Computed values

At the r²SCAN level, a molecule of O₂ occupying an interstice of a low-density amorphous InGaZnO₄ network (mass density 5.53 g/cm³) (charge -2, as a peroxide ion, with O bonded to Zn at 2.01 Å, In at 2.25 Å, and O bonded to Zn at 1.99 Å, In at 2.27 Å) (remark: a learned potential made the glass; in a larger cell the conduction band may take its electrons) shows a r(O–O) of 1.491 angstrom, a harmonic frequency of the defect's highest localized mode with the host clamped of 858 cm⁻¹ and an average Bader charge of those O atoms of -0.69 e.
At the r²SCAN level, (O₂)_i in a-InGaO (In:Ga = 2:1) (charge -1, as a superoxide ion, with O bonded to In at 2.23 Å, and O bonded to In at 2.25 Å) (remark: a learned potential made the glass) shows a r(O–O) of 1.315 angstrom, a harmonic frequency of the defect's highest localized mode with the host clamped of 1204 cm⁻¹ and an average Bader charge of those O atoms of -0.38 e.
According to r²SCAN, (O₂)_i in amorphous In–Ga–Zn–O (In:Ga:Zn = 1:3:6) (charge 0, as a triplet O2 molecule, with O bonded to no metal, and O bonded to Zn at 2.43 Å) (remark: a learned potential made the glass) has a r(O–O) of 1.215 angstrom, a harmonic frequency of the defect's highest localized mode with the host clamped of 1501 cm⁻¹ and an average Bader charge of those O atoms of -0.07 e.
At the r²SCAN level, a defect of charge +2 consisting of holes self-trapped as a peroxide in an amorphous oxide of indium, gallium and zinc in the atomic ratio 2:1:1 (charge +2, as a peroxide ion, with O bonded to Zn at 1.89 Å, Zn at 2.13 Å, and O bonded to Ga at 1.90 Å, In at 2.25 Å) (remark: a learned potential made the glass; the holes would rather be in the valence band) shows a r(O–O) of 1.507 angstrom, a harmonic frequency of the defect's highest localized mode with the host clamped of 825 cm⁻¹ and an average Bader charge of those O atoms of -0.72 e.